Computed values

When As substituting for Ge (AsGe) (5-fold site) in La3Pd4Ge4 in C2/m, #12 (1 in 12) is calculated with r²SCAN-L, the DOS within ~0.4 eV of E_F is 0.638 states/eV per atom.
When AlB2N2P in P3m1, #156 is calculated with DFT (r2SCAN), the DOS within ~0.4 eV of E_F is 0.060 states/eV per atom.
We ran DFT-PBEsol on Ga substituting for Zn (site 2 of 3) in ScHf2Zn9 in C2/m (1 in 27) and found that its DOS within ~0.4 eV of E_F is 0.621 states/eV per atom.
When Mo3VS6Se2 in Imm2, #44 is calculated with r²SCAN+D3(BJ)-ATM (remark: doubtful), the DOS within ~0.4 eV of E_F is 0.288 states/eV per atom.
When MgPt2Ga in Fmmm, #69 is calculated with hybrid DFT (HSE06), the DOS within ~0.4 eV of E_F is 0.194 states/eV per atom.
When the neutral La vacancy (VLa) (12-fold site) in La5Ag2Sb in I4/mcm, #140 (32-atom cell) is calculated with r²SCAN+SOC, the DOS within ~0.4 eV of E_F is 1.157 states/eV per atom.
We ran DFT-PBEsol on a neutral Ca vacancy in Ca2Pt3CuAl4 in P-4m2 (30-atom cell) (remark: doubtful: it relaxed to a cell whose proportions differ from the given one's by over 8%) and found that its DOS within ~0.4 eV of E_F is 0.485 states/eV per atom.
When ScSb in P6_3/mmc, #194 is calculated with hybrid DFT (HSE06) (remark: doubtful), the DOS within ~0.4 eV of E_F is 0.112 states/eV per atom.
When Y2RuFeSi2 in P-4m2, #115 is calculated with DFT-PBEsol, the DOS within ~0.4 eV of E_F is 0.858 states/eV per atom.
When neutral antisite Rh on the Sc sublattice (RhSc) in Sc2Rh6B in Fm-3m, #225 (36-atom cell) is calculated with hybrid DFT (HSE06), the DOS within ~0.4 eV of E_F is 0.597 states/eV per atom.
We ran HISS on the neutral Sn vacancy (VSn) in CaCuSn in Pnma, #62 (24-atom cell) and found that its DOS within ~0.4 eV of E_F is 0.337 states/eV per atom.
We ran MS0 on Ca3Mg4Ge4 in C2/m, #12 and found that its DOS within ~0.4 eV of E_F is 0.136 states/eV per atom.